Compound; Symmetry; System; Method; Remark; Result
S8TaV2W; #25; point defect Sb_V (site 1 of 2), 1 of 4 replaced; TM; -; "average DOS within approximately ±0.4 eV of the Fermi level 0.428 states/eV per atom; degree of spin polarisation around EF -12.62 %; maximum local spin moment 1.033 μB"
Ag8SeTe3; P1; neutral Ag vacancy (next to 3 Ag, 1 Se and 3 Te), 24-atom cell, from the pure elements; r2SCAN+D3(BJ)+SOC; doubtful: it includes the strain energy of another functional's geometry; formation enthalpy 0.59 eV